Simulation summary

SiHCl3 adsorbed on the bare (0001) facet of Ru, coverage 0.99 per nm², reacted: split into SiCl2 (on Ru), H (on Ru) and Cl (on Ru), 1 Si-H and 1 Si-Cl bonds opened by vdW-DF2 (remark: the same calculation in r2SCAN+rVV10 missed its lab check; other products may be lower) => reactive adsorption energy from the gas (negative if exothermic) -2.13 eV
B + Tc system (two neutral atoms in free space), lowest-energy state found, with respect to the isolated atoms by scalar-relativistic PBE0 (remark: not checked against measurements) => interaction energy (1.5 Å apart) -2.917 eV
glassy InGaZnO4, Zn atom (bonded to 3 O; to 4 O without the defect; 2.32 Å from the defect) at an O vacancy (charge 0; the missing O was bonded to 1 In, 1 Ga and 1 Zn; nearest metals In at 1.4 Å, Ga at 1.6 Å, Zn at 2.3 Å, Zn at 2.8 Å and Zn at 3.0 Å) by HSE06 on r2SCAN geometries (remark: such values missed their lab check; a learned potential made the glass) => quadrupole coupling C_Q of ⁶⁷Zn 50.8 MHz
Si3N4 [P6_3/m], isostructural with β-Si3N4, shear plane (10-10), shear direction [-12-10], remaining stresses relaxed by RPBE => true shear stress (at 21% shear strain) 21.4 GPa, true shear stress (at 24.5% shear strain) 24.5 GPa, true shear stress (at 25.4% shear strain) 25.3 GPa, true shear stress (at 25.8% shear strain) 25.4 GPa
the gas-phase dissociative electron attachment e⁻ + AlH2(SiH3) → AlH2⁻ + SiH3 by ωB97M-V//ωB97X-D3(BJ) (remark: not checked against measurements) => thermochemical threshold energy at 0 K 1.91 eV
amorphous SiO2 surface with an OH density of 4.1 nm⁻², reaction [C6H4N3]* + Hf(NMe2)4 → NMe2* + [C6H4N3]Hf(NMe2)3 (Hf(NMe2)4 = tetrakis(dimethylamido)hafnium) at a full inhibitor layer of benzotriazole (bound by benzotriazole + OH* → C6H4N3* + H2O; 2.1 per nm²), less one molecule per cell,, at a gas pressure of 10 Pa, in a 1.45 nm² simulation cell by transition-state theory on r2SCAN+rVV10 (remark: not checked against measurements; an unconfirmed saddle; one patch of a glass that a learned potential made; the reference layer relaxed to a lower form; the slab has a lower form; with estimated vibrations) => Arrhenius activation energy of the reaction from the adsorbed state (250 °C) 0.31 eV, log10 of the prefactor of the reaction from the adsorbed state in s⁻¹ (250 °C) 13.1, log10 of the rate constant of the reaction from the adsorbed state in s⁻¹ (250 °C) 10.1, log10 of the reverse rate constant in s⁻¹ (250 °C) 2.2, log10 of the reaction probability per collision (250 °C) -2.0
H-terminated Ge(001)-(2×1), reaction BH3(g) + H* → BH2* + H2(g) (exchange with a surface group; the two bonds swap partners) at a surface Ge atom, 2.56 nm² supercell by r2SCAN+rVV10 => length of the new B-Ge bond in the product 1.97 Å
Ga dangling bond (backed by three N) with added Cl near the interface of Al2SiO5 on GaN(0001), depth 0.8 Å in the GaN, Ga-polar (0001) face against Al2SiO5, interface 1 by HSE06 hybrid DFT (remark: one site in one model; this method missed its lab check) => isotropic O-17 hyperfine coupling of the atom with the most spin (charge state +1) -80.0 MHz
AlH3Br on Al-terminated Al3Ta(110) by RPBE//rev-vdW-DF2 (remark: the same calculation in rev-vdW-DF2 missed its lab check) => formation energy (against Al(s), HBr(g) and H2(g)) -1.79 eV
SF6(ads) on a-HfO2, OH site density 6.7 /nm², associative (non-dissociative) adsorption at 0.84 nm⁻² by rev-vdW-DF2//r2SCAN+rVV10 (remark: not checked against measurements; one small patch, and a learned potential made the glass) => adsorption energy (negative if bound) -0.32 eV
titanium on the zinc site near the interface of a-HfO2 on a-InGaZn4O7, 2.0 Å into the a-InGaZn4O7 from interface 1 by TASK (remark: one site in one model; shallow levels aren't counted) => stable charge across the gap of amorphous InGaZn4O7 2 e
H at an interstitial site in amorphous In-Ga-Zn oxide (In:Ga:Zn = 1:2:1 at. ratio) by HSE06 hybrid DFT (remark: a learned potential made the glass; probably too shallow; leaves out levels buried in the valence band) => standard deviation over sites of the filled Kohn-Sham level of H (charge -1) 0.17 eV
the gas-phase ion-pair formation e⁻ + MoCp(CO)3 → MoCp(CO)2⁻ + CO⁺ + e⁻ by B2GP-PLYP-D3(BJ)//ωB97X-D3(BJ) (remark: not checked against measurements) => thermochemical threshold energy at 0 K 14.36 eV
gas-phase reaction ScCl → Sc + Cl by PBE0-D3(BJ) (remark: a ground state's spin is unsure) => Sc-Cl distance to the leaving ligand in the reactant 2.251 Å, total Wiberg-Mayer bond order to the leaving ligand 1.02, relaxed force constant of the bond that breaks 208 N/m, Bader charge on the leaving ligand in the reactant -0.71 e, electronic dissociation energy to unrelaxed fragments 454 kJ/mol
appearance of F⁺ from gaseous CoF(CO)2 under electron impact (co-products: Co(CO)2 + 2 e⁻) by r2SCAN-D4//ωB97X-D3(BJ) (remark: not checked against measurements; the double hybrid and the other functionals disagree) => thermochemical threshold energy at 0 K 22.23 eV
amorphous 4:1:1 indium-gallium-zinc oxide, O atom (bonded to 2 In and 1 Ga; to 3 In and 1 Ga without the defect; 2.30 Å from the defect) at interstitial H (charge -1; as H on metal; nearest metals In at 1.8 Å, In at 2.0 Å, In at 2.9 Å, In at 3.0 Å and Ga at 3.0 Å) by HSE06 on r2SCAN geometries (remark: such values missed their lab check; a learned potential made the glass; usually not the lowest form at this charge) => quadrupole coupling C_Q of ¹⁷O 5.95 MHz
oxidative addition reaction Co(CO)2(NO) + CH3OH → CoH(CH3O)(CO)2(NO) in the gas phase by transition-state theory with Eckart tunneling on ωB97M-V//ωB97X-D3(BJ) (remark: this method missed its lab check on rates; spin-contaminated; may be far slower at low pressure) => log10 of the reaction probability per collision (100 °C, high-pressure limit) -24.4, log10 of the reaction probability per collision (200 °C, high-pressure limit) -20.4, log10 of the reaction probability per collision (300 °C, high-pressure limit) -17.7, log10 of the reaction probability per collision (400 °C, high-pressure limit) -15.9
K + Ga system (two neutral atoms in free space), lowest-energy state found, with respect to the isolated atoms by scalar-relativistic CCSD(T) (remark: not checked against measurements) => interaction energy (1.8 Å apart) 5.638 eV, interaction energy (2 Å apart) 2.943 eV, interaction energy (2.2 Å apart) 1.442 eV, interaction energy (2.4 Å apart) 0.618 eV, interaction energy (2.6 Å apart) 0.205 eV, interaction energy (2.8 Å apart) -0.170 eV
unfunctionalized TiN(100), ordered monolayer of the carboxylic acid C7H6O2 (R-COOH → RCOO* + ½ H2, R = phenyl), molecular coverage 4.48 nm⁻², 2 per periodic cell by rev-vdW-DF2 (remark: this kind of calculation missed its lab check; such changes were mostly too negative) => change in work function on coating -0.19 eV
reaction Ni(tmeda)Cl2* → NiCl2* + tmeda* on Ni/Si-terminated NiSi(111), tmeda: tetramethylethylenediamine by RPBE//rev-vdW-DF2 (remark: this method puts whole depositions too far uphill; may be bound too weakly, as this method favours another spin) => reaction energy (each species adsorbed separately) -1.09 eV
the (10-13)[1-210] symmetric tilt grain boundary in hcp Zr by r2SCAN meta-GGA (remark: not checked against measurements) => work of cleaving the perfect crystal on the boundary's planes 3.74 J/m²
one H2 molecule on free-standing monolayer h-BN with a ten-atom hole (two fused rings) whose 8 rim atoms each carry one H, the relaxed defect's two sides differ, and one is called the upper by HSE06-D3(BJ) on r2SCAN+rVV10 geometries (remark: r2SCAN+rVV10 missed its lab check on the few such cases measured; partly strain, at r2SCAN+rVV10's lattice constant) => energy relative to the free gas (at the transition state for passing through) 0.063 eV, barrier to pass through the sheet from its physisorption well on the upper side 0.127 eV
gas-phase dissociative ionization e⁻ + GeMe2(NMe2) → GeMe2 + NMe2⁺ + 2 e⁻ by PBE0-D3(BJ)//ωB97X-D3(BJ) (remark: not checked against measurements; a structure keeps a stray imaginary mode; a ground state's spin is unsure; the ion is taken intact, though it has a lower isomer) => thermochemical threshold energy at 0 K 10.72 eV
Pt(111) slab, initially bare, with Cl surface coverage of 1.2 atoms per square nanometre, 0.80 nm² supercell by r2SCAN+rVV10 (remark: r2SCAN+rVV10's magnetism here may be an artefact) => mean Bader charge before the modification (surface Pt bonded to 1 Cl of the added atoms) -0.05 e, mean Bader charge after the modification (surface Pt bonded to 1 Cl of the added atoms) 0.06 e, mean length of the intact back bonds to Pt before the modification (surface Pt bonded to 1 Cl of the added atoms) 2.782 Å, mean length of the intact back bonds to Pt after the modification (surface Pt bonded to 1 Cl of the added atoms) 2.813 Å